{"compound": "Li2SrTa2S7", "space_group": "I4/mmm, No. 139", "system": "4 GPa", "method": "PBE", "a [Å]": 4.846, "unit cell dimension c [Å]": 19.51, "mass per unit volume [g cm⁻³]": 4.985, "average nearest-neighbour interatomic distance [Å]": 2.462, "min. Sr–1NN distance [Å]": 3.292, "longest Sr–neighbour distance in the first coordination sphere [Å]": 3.427}
{"compound": "CsCdCrF6", "space_group": "Imma, No. 74", "method": "PBE+U", "a [Å]": 7.711, "length of lattice vector b [Å]": 7.819, "unit cell dimension c [Å]": 10.81}
{"compound": "ordered Sn0.375Si0.625", "space_group": "R3m, No. 160", "method": "PBE", "a [Å]": 4.186, "unit cell dimension c [Å]": 41.05, "mass per unit volume [g cm⁻³]": 3.972, "average nearest-neighbour interatomic distance [Å]": 2.476}
{"compound": "Li2NiMn3O8", "space_group": "R-3m, No. 166", "system": "(0001) in-plane biaxial strain of +0.5%", "method": "PBE", "remark": "not the ground state", "a [Å]": 5.800, "unit cell dimension c [Å]": 14.46, "mass per unit volume [g cm⁻³]": 4.322, "average nearest-neighbour interatomic distance [Å]": 1.933, "min. Mn–1NN distance [Å]": 1.912, "longest Mn–neighbour distance in the first coordination sphere [Å]": 1.958}
{"compound": "dimanganese arsenide (Mn2As)", "space_group": "P4/nmm, No. 129", "method": "LDA", "a [Å]": 3.501, "unit cell dimension c [Å]": 5.958, "mass per unit volume [g cm⁻³]": 8.405, "average nearest-neighbour interatomic distance [Å]": 2.336}
{"compound": "ordered PbHf0.5Ti0.5O3", "space_group": "P4mm, No. 99", "method": "PBE", "a [Å]": 4.029, "unit cell dimension c [Å]": 8.514, "mass per unit volume [g cm⁻³]": 8.853, "average nearest-neighbour interatomic distance [Å]": 2.078, "min. Hf–1NN distance [Å]": 1.959, "longest Hf–neighbour distance in the first coordination sphere [Å]": 2.059}
{"compound": "Ag4CuNiSn2", "space_group": "Pm, No. 6", "system": "(100) in-plane biaxial strain of +2.4%", "method": "PBE", "a [Å]": 5.089, "length of lattice vector b [Å]": 4.719, "unit cell dimension c [Å]": 5.968, "mass per unit volume [g cm⁻³]": 9.173, "average nearest-neighbour interatomic distance [Å]": 2.767, "min. Ni–1NN distance [Å]": 2.709}
{"compound": "ordered PbS0.5Se0.25Te0.25", "space_group": "Pmm2, No. 25", "method": "rev-vdW-DF2", "a [Å]": 4.279, "length of lattice vector b [Å]": 4.485, "unit cell dimension c [Å]": 12.05, "mass per unit volume [g cm⁻³]": 7.898, "average nearest-neighbour interatomic distance [Å]": 2.831}
{"compound": "CoNi3Si4", "space_group": "Pm, No. 6", "system": "(100) in-plane biaxial strain of +3%", "method": "PBEsol", "a [Å]": 5.003, "length of lattice vector b [Å]": 3.337, "unit cell dimension c [Å]": 5.794, "mass per unit volume [g cm⁻³]": 5.963, "average nearest-neighbour interatomic distance [Å]": 2.272, "min. Ni–1NN distance [Å]": 2.263}
{"compound": "Fe3Co2Ni", "space_group": "Cmmm, No. 65", "system": "+3% strain applied along the [100] axis", "method": "PBEsol", "a [Å]": 3.909, "length of lattice vector b [Å]": 11.64, "unit cell dimension c [Å]": 2.899, "mass per unit volume [g cm⁻³]": 8.661, "average nearest-neighbour interatomic distance [Å]": 2.417, "min. Fe–1NN distance [Å]": 2.405}
{"compound": "ordered Cd0.625Zn0.375S0.125Se0.875", "space_group": "R3m, No. 160", "system": "(0001) in-plane biaxial strain of -2.4%", "method": "PBEsol", "a [Å]": 4.049, "unit cell dimension c [Å]": 83.75, "mass per unit volume [g cm⁻³]": 5.625, "average nearest-neighbour interatomic distance [Å]": 2.506, "min. Cd–1NN distance [Å]": 2.500, "longest Cd–neighbour distance in the first coordination sphere [Å]": 2.626}
{"compound": "SnGeSi2O8", "space_group": "P2/m", "method": "PBE", "a [Å]": 4.440, "length of lattice vector b [Å]": 2.892, "unit cell dimension c [Å]": 8.929, "mass per unit volume [g cm⁻³]": 5.439, "average nearest-neighbour interatomic distance [Å]": 1.844, "conventional-cell β [°]": 90.91}
{"compound": "GeSi3C3Sn", "space_group": "P3m1, No. 156", "system": "(0001) in-plane biaxial strain of +1.5%", "method": "PBEsol", "a [Å]": 3.403, "unit cell dimension c [Å]": 11.32, "mass per unit volume [g cm⁻³]": 4.559, "average nearest-neighbour interatomic distance [Å]": 1.963, "min. Si–1NN distance [Å]": 1.878, "longest Si–neighbour distance in the first coordination sphere [Å]": 2.042}
{"compound": "Sr2ZrSnO6", "space_group": "I4/m", "system": "-0.75% biaxial strain in the (001) plane", "method": "r2SCAN", "a [Å]": 5.699, "unit cell dimension c [Å]": 8.315, "mass per unit volume [g cm⁻³]": 5.916, "average nearest-neighbour interatomic distance [Å]": 2.167, "min. O–1NN distance [Å]": 2.047, "longest O–neighbour distance in the first coordination sphere [Å]": 2.089}
{"compound": "ordered Ga0.5Al1.5O3", "space_group": "R3, No. 146", "system": "(0001) in-plane biaxial strain of -0.75%", "method": "LDA", "a [Å]": 4.749, "unit cell dimension c [Å]": 13.05, "mass per unit volume [g cm⁻³]": 4.822, "average nearest-neighbour interatomic distance [Å]": 1.847, "min. Al–1NN distance [Å]": 1.842, "longest Al–neighbour distance in the first coordination sphere [Å]": 1.959}
{"compound": "rocksalt magnesium monoxide", "method": "r2SCAN", "a [Å]": 4.195, "mass per unit volume [g cm⁻³]": 3.627, "average nearest-neighbour interatomic distance [Å]": 2.097, "min. O–1NN distance [Å]": 2.097, "longest O–neighbour distance in the first coordination sphere [Å]": 2.097, "experimental value": "a = 4.213 Å (face-centred cubic), density 3.58 g/cm³ (magnesia)"}
{"compound": "LiZrPt2", "space_group": "Fm-3m, No. 225", "system": "2 GPa", "method": "PBEsol", "a [Å]": 6.317, "mass per unit volume [g cm⁻³]": 12.87, "average nearest-neighbour interatomic distance [Å]": 2.735, "min. Zr–1NN distance [Å]": 2.735, "longest Zr–neighbour distance in the first coordination sphere [Å]": 2.735, "volume strain εV [%]": -1.243}
{"compound": "TaNbRu6", "space_group": "P4/mmm", "method": "PBEsol", "a [Å]": 3.859, "unit cell dimension c [Å]": 7.678, "mass per unit volume [g cm⁻³]": 12.78, "average nearest-neighbour interatomic distance [Å]": 2.722, "min. Ru–1NN distance [Å]": 2.722, "longest Ru–neighbour distance in the first coordination sphere [Å]": 2.729}
{"compound": "NbW4Ge3Si7", "space_group": "Cm", "method": "PBEsol", "a [Å]": 20.02, "length of lattice vector b [Å]": 4.586, "unit cell dimension c [Å]": 4.607, "mass per unit volume [g cm⁻³]": 9.818, "average nearest-neighbour interatomic distance [Å]": 2.615, "conventional-cell β [°]": 96.37}
{"compound": "ZrTi2N3", "space_group": "C2/m, No. 12", "system": "ordered, space group Immm", "method": "r2SCAN", "a [Å]": 5.362, "length of lattice vector b [Å]": 9.274, "unit cell dimension c [Å]": 3.087, "mass per unit volume [g cm⁻³]": 6.059, "average nearest-neighbour interatomic distance [Å]": 2.137}
{"compound": "YSc4N5", "space_group": "R-3m, No. 166", "system": "-0.5% strain applied along the [0001] axis", "method": "PBEsol", "a [Å]": 3.222, "unit cell dimension c [Å]": 39.22, "mass per unit volume [g cm⁻³]": 4.786, "average nearest-neighbour interatomic distance [Å]": 2.264, "min. Y–1NN distance [Å]": 2.352, "longest Y–neighbour distance in the first coordination sphere [Å]": 2.352}
{"compound": "ordered Zr0.125Ti0.875N", "space_group": "C2/m, No. 12", "system": "(001) in-plane biaxial strain of -0.5%", "method": "PBEsol", "a [Å]": 10.38, "length of lattice vector b [Å]": 5.998, "unit cell dimension c [Å]": 5.216, "mass per unit volume [g cm⁻³]": 5.837, "average nearest-neighbour interatomic distance [Å]": 2.087, "min. Zr–1NN distance [Å]": 2.180}
{"compound": "ordered Al2S1.5Se1.5", "space_group": "P2/m, No. 10", "method": "PBE+D3(BJ)", "a [Å]": 6.163, "length of lattice vector b [Å]": 3.560, "unit cell dimension c [Å]": 9.017, "mass per unit volume [g cm⁻³]": 3.702, "average nearest-neighbour interatomic distance [Å]": 2.402, "conventional-cell β [°]": 90.67}
{"compound": "ordered ZnTe0.5S0.25Se0.25", "space_group": "C2, No. 5", "system": "ordered, space group Amm2", "method": "PBEsol", "a [Å]": 8.185, "length of lattice vector b [Å]": 11.52, "unit cell dimension c [Å]": 4.091, "mass per unit volume [g cm⁻³]": 5.405, "average nearest-neighbour interatomic distance [Å]": 2.443}
{"compound": "iodine(III) fluoride (IF3)", "space_group": "Cmc21, No. 36", "method": "rev-vdW-DF2", "remark": "doubtful", "a [Å]": 5.308, "length of lattice vector b [Å]": 7.844}
{"compound": "Si2GeO6", "space_group": "C222, No. 21", "system": "5 GPa", "method": "PBEsol", "a [Å]": 5.081, "length of lattice vector b [Å]": 8.830, "unit cell dimension c [Å]": 5.635, "mass per unit volume [g cm⁻³]": 2.953, "average nearest-neighbour interatomic distance [Å]": 1.617, "min. O–1NN distance [Å]": 1.600}
{"compound": "Mg3CTe", "space_group": "Pm-3m", "method": "PBEsol", "a [Å]": 4.460, "mass per unit volume [g cm⁻³]": 3.978, "average nearest-neighbour interatomic distance [Å]": 2.415, "min. Te–1NN distance [Å]": 3.154, "longest Te–neighbour distance in the first coordination sphere [Å]": 3.154}
{"compound": "ZrNbSiGe", "space_group": "Pmm2, No. 25", "method": "LDA", "a [Å]": 3.725, "length of lattice vector b [Å]": 7.483, "unit cell dimension c [Å]": 4.826, "mass per unit volume [g cm⁻³]": 7.032, "average nearest-neighbour interatomic distance [Å]": 2.635, "min. Ge–1NN distance [Å]": 2.622}
{"compound": "TiTa8AlC6", "space_group": "P-6m2", "system": "+1.2% biaxial strain in the (0001) plane", "method": "PBEsol", "a [Å]": 3.140, "unit cell dimension c [Å]": 24.32, "mass per unit volume [g cm⁻³]": 12.75, "average nearest-neighbour interatomic distance [Å]": 2.284, "min. C–1NN distance [Å]": 2.166, "longest C–neighbour distance in the first coordination sphere [Å]": 2.243}
{"compound": "Ca2RuMnO6", "space_group": "P21/c, No. 14", "method": "PBE+U", "a [Å]": 5.447, "length of lattice vector b [Å]": 5.623, "unit cell dimension c [Å]": 9.260, "conventional-cell β [°]": 125.4}
{"compound": "BaCaFe2O6", "space_group": "P4/mmm", "system": "spins ferromagnetic", "method": "PBEsol", "a [Å]": 3.828, "unit cell dimension c [Å]": 7.589, "mass per unit volume [g cm⁻³]": 5.750, "average nearest-neighbour interatomic distance [Å]": 2.044}
{"compound": "cubic SrSnO3", "space_group": "Pm-3m", "system": "at 4 GPa", "method": "r2SCAN", "a [Å]": 4.036, "mass per unit volume [g cm⁻³]": 6.423, "average nearest-neighbour interatomic distance [Å]": 2.185, "experimental value": "SrSnO3 (orthorhombic, Pnma) at ambient pressure: density 6.56 g/cm³ (powder, X-ray density)"}